First-principles data

crystal & method & remark & result \\
\hline
amorphous Si27.3Mg9.1O63.6 & r2SCAN with HSE06's shift & a learned potential made the glass & theoretical optical band gap (Tauc) 6.443 eV; refractive index (633 nm) 1.524 \\
amorphous Ga43In26Zn18Sn13 oxide & r²SCAN & a learned potential made the glass & static dielectric constant 14.252 \\
amorphous Hf50Y33Zr17 oxynitride with 22% N & r2SCAN+rVV10 & a learned potential made the glass; this method failed its lab check; its conductivities tend to be low & κAF at 100 K 0.428 W/(m K); κAF at 150 K 0.589 W/(m K); κAF at 200 K 0.706 W/(m K); κAF at 250 K 0.789 W/(m K); κAF at 400 K 0.917 W/(m K); κAF at 500 K 0.956 W/(m K) \\
amorphous gallium-tellurium-sulfur (8 at.% Ga, 80 at.% Te and 12 at.% S) & r2SCAN+rVV10 & a learned potential made the glass; the alloy has partly unmixed & density 5.41 g/cm³ \\